First-principles data

formula	symmetry	system	theory	DOS near E$_F$ (about ±0.4 eV) [states/eV per atom]
In3Ga2SbN6	P3m1	on the lattice of In3Ga2AlN6	DFT (PBE)	0.170